Computed values

Calculations on MgPt₅Si (P4/mmm, No. 123) with the Boltzmann equation for a metal (on r²SCAN's electron-phonon coupling, with PBEsol's spin-orbit correction) yield a mean free path of electrons at 300 K in r2SCAN, with any correction for spin-orbit coupling of 6.8 nm, a phonon-limited resistivity at 300 K of 21.45 μΩ cm, a resistivity at 300 K of a square wire 8 nm wide in r2SCAN, with any correction for spin-orbit coupling of 32.2 μΩ cm, a Drude lifetime of the electrons at 300 K in r2SCAN, with any correction for spin-orbit coupling of 12.1 fs, a ratio of the highest to the lowest resistivity by direction in r2SCAN, with any correction for spin-orbit coupling of 1.47 and a phonon-limited resistivity at 300 K along the best direction in r2SCAN, with any correction for spin-orbit coupling of 19.18 μΩ cm. Calculations on Zr₃Nb₂Ge₃ (P6₃/mcm, No. 193) with phonons alone in r²SCAN, at 300 K yield a mean free path of electrons at 300 K in r2SCAN, with any correction for spin-orbit coupling of 3.9 nm and a phonon-limited resistivity at 300 K in r2SCAN, with any correction for spin-orbit coupling of 61.74 μΩ cm.